{"formula": "GaAl₄As₅", "sg": "Imm2", "case": "(100) face, slab thickness = 8.1 Å", "xc": "RPBE", "remark": "doubtful: it includes the strain energy of another functional's geometry", "surface energy γ [J/m²]": 0.6}
{"formula": "SrAl₂Si₂", "sg": "P3̄m1", "case": "(112̄0) face, slab thickness = 8.4 Å", "xc": "DFT (PBEsol)", "surface energy γ [J/m²]": 0.9}
{"formula": "CuAlH₄", "sg": "Cmmm", "case": "(100) face, slab thickness = 11.8 Å", "xc": "WC", "mean density of states in a window of roughly ±0.2 eV centred on EF [states/eV per atom]": 0.055}
{"formula": "wurtzite HgSe", "case": "(112̄0) face, slab thickness = 4.3 Å", "xc": "DFT (LDA)", "ionization potential [eV]": 5.6, "observed": "HgSe (F-43m): ionisation energy = 5.8 eV (photoelectric threshold)"}
{"formula": "rutile-type IrO₂", "case": "N at the O position, 1/16 substitution", "xc": "DFT (PBE)", "mean density of states in a window of roughly ±0.4 eV centred on EF [states/eV per atom]": 0.443}
{"formula": "C1b NiMnSb", "case": "(110) face, slab thickness = 8.3 Å", "xc": "DFT (PBEsol)", "remark": "doubtful: the average over energy may be far from the value at the Fermi level itself, and can even change the other way", "DOS spin polarization near EF [%]": 64.81}
{"formula": "In₂Ga₃Sb₅", "sg": "P1", "case": "neutral In-site vacancy (site 1 of 2), 30 atoms per supercell", "xc": "r2SCAN+D3(BJ)-ATM", "remark": "doubtful: the moment doesn't fit the electron count, so bands are partly filled on this k-mesh", "total spin magnetic moment of the cell [μB]": 0.778, "largest on-site spin moment [μB]": 0.093}
{"formula": "Sn4GeSi3", "sg": "R3m", "case": "Al substituting for Si (next to 3 Ge and 1 Si), under +1% of biaxial strain in the (0001) plane, 1 in 12", "xc": "DFT (r2SCAN)", "mean density of states in a window of roughly ±0.4 eV centred on EF [states/eV per atom]": 0.128}
{"formula": "WP", "sg": "P-6m2", "xc": "DFT (LDA)", "mean density of states in a window of roughly ±0.2 eV centred on EF [states/eV per atom]": 0.382, "average band velocity magnitude at EF [10⁵ m/s]": 6.823}
{"formula": "Sn₂SSe", "sg": "Pmc2₁", "case": "2D form, number of layers: 2", "xc": "PBE0@PBE", "calculated minimum vertical band gap [eV]": 2.304}
{"formula": "Hf₂Ti₃CN₄", "sg": "R3̄m", "case": "Nb at the Ti position (site 2 of 2), 1/12 substitution", "xc": "DFT (PBEsol)", "mean density of states in a window of roughly ±0.4 eV centred on EF [states/eV per atom]": 0.350}
{"formula": "IrNiAs", "sg": "P4/nmm", "case": "neutral Ir antisite on the As site, 24-atom supercell, referenced to the pure elements", "xc": "MACE-MPA-0 (machine-learned potential)", "formation energy E_f [eV]": 1.7}
{"formula": "LiH2N", "sg": "P42/ncm", "case": "Mn substituting for Li, 12.5% Mn", "xc": "DFT (PBE)", "remark": "doubtful: the moment doesn't fit the electron count, so bands are partly filled on this k-mesh", "total spin magnetic moment of the cell [μB]": 4.13, "largest on-site spin moment [μB]": 3.731}
{"formula": "NaBiTeSe", "sg": "P3m1", "xc": "DFT (PBE)", "unit-cell edge length a [angstrom]": 5.178, "length of lattice vector c [angstrom]": 13.39}
{"formula": "InAlO₃", "sg": "R32", "case": "neutral In-site vacancy, 40 atoms per supercell", "xc": "DFT (PBE)", "total spin magnetic moment of the cell [μB]": 3, "largest on-site spin moment [μB]": 0.393}
{"formula": "Al₄Ga₂PAs₂Sb₃", "sg": "Pm", "xc": "DFT (LDA)", "hole effective mass (harmonic mean over directions) [m_e]": 0.269, "energy of mixing ΔE_mix (reference states: Ga₆PAs₂Sb₃ and Al₆PAs₂Sb₃, both in space group Pm) [meV atom⁻¹]": 8.172}
{"formula": "InGaSe₂", "sg": "P6₃mc", "case": "2D form, number of layers: 2", "xc": "HSE06@PBE", "calculated minimum vertical band gap [eV]": 1.796}
{"formula": "alpha-Fe", "xc": "DFT (PBEsol)", "unit-cell edge length a [angstrom]": 2.786, "crystallographic density Dx [g/cm^3]": 8.581, "mean nearest-neighbour distance [angstrom]": 2.412, "smallest interatomic separation [angstrom]": 2.412, "observed": "a = 2.87 Å (α), density = 7.874 g/cm³ (at STP)"}
{"formula": "GeSi₂N₄", "sg": "P2₁/m", "case": "(100) face, slab thickness = 13.5 Å", "xc": "PBEsol+D3", "calculated band gap [eV]": 1.3}
{"formula": "ZrTiGe2Si2", "sg": "F222", "case": "(110) surface, 4.3 Å film", "xc": "DFT (PBEsol)", "mean density of states in a window of roughly ±0.2 eV centred on EF [states/eV per atom]": 0.524}
{"formula": "ZnGeN2", "sg": "P21/c", "xc": "DFT (LDA)", "calculated minimum vertical band gap [eV]": 1.759, "observed": "ZnGeN2 (orthorhombic, Pna21): band gap = 3.3 eV (direct)"}
{"formula": "Zr₃SiO₈", "sg": "P4̄3m", "case": "vanadium at the Si position, 1/4 substitution", "xc": "PBE+U", "total spin magnetic moment of the cell [μB]": 1, "largest on-site spin moment [μB]": 1.021}
{"formula": "rutile SnO₂", "sg": "P4₂/mnm", "case": "(001) face, slab thickness = 4.8 Å", "xc": "DFT (PBEsol)", "calculated band gap [eV]": 0.5, "observed": "bulk SnO2 (P42/mnm): band gap = 3.5 eV (approximate)"}
{"formula": "B8 AlAs", "case": "neutral As-site vacancy, 72-atom supercell, As-rich conditions", "xc": "revPBE+D3(BJ)", "remark": "doubtful: it includes the strain energy of another functional's geometry", "formation energy E_f [eV]": 2.2}
{"formula": "1T-HfS2", "sg": "P-3m1", "xc": "DFT (r2SCAN)", "hole effective mass (harmonic mean over directions) [m_e]": 0.651}
{"formula": "Pt₂AuAg", "sg": "C2/m", "xc": "EAM (force field)", "Voigt–Reuss–Hill shear modulus [GPa]": 46.21, "polycrystalline Young's modulus (Hill) [GPa]": 129.0, "Poisson's ratio (Hill)": 0.396, "longitudinal sound velocity vl (polycrystalline) [km s⁻¹]": 3.806, "polycrystalline transverse sound velocity [km s⁻¹]": 1.580, "elastic Debye temperature θD [K]": 213.1}
{"formula": "ScZnAlO₄", "sg": "R3m", "case": "Sn at the Al position, 1/4 substitution", "xc": "DFT (PBEsol)", "substitution energy [eV]": 5.6}
{"formula": "PtCuAl₂", "sg": "P4/mmm", "case": "neutral Cu antisite on the Pt site, 32-atom supercell, referenced to the pure elements", "xc": "DFT (PBEsol)", "formation energy E_f [eV]": 1.7}
{"formula": "SnSiO₄", "sg": "Cmmm", "case": "neutral O-site vacancy (4-fold site), 24-atom supercell, referenced to the pure elements", "xc": "MACE-MPA-0+D3(BJ) (machine-learned potential)", "formation energy E_f [eV]": 3.9}
{"formula": "CaCH₂O₃Cl", "sg": "C2/m", "case": "neutral C interstitial, 32 atoms per supercell", "xc": "DFT (PBEsol)", "calculated energy of the lowest unoccupied state relative to the highest occupied state [eV]": 1.510}
{"formula": "GeSi₄C₄Sn", "sg": "Cm", "case": "neutral C-site vacancy (site 1 of 4), 30 atoms per supercell", "xc": "DFT (r2SCAN)", "mean outward displacement of first-shell atoms from the defect site [angstrom]": -0.066, "maximum displacement of a host atom from its unrelaxed position [angstrom]": 0.228}
{"formula": "Si₃H", "sg": "P3̄m1", "case": "2D form, number of layers: 2", "xc": "HSE06@PBE", "E_vac − E_CBM [eV]": 3.5}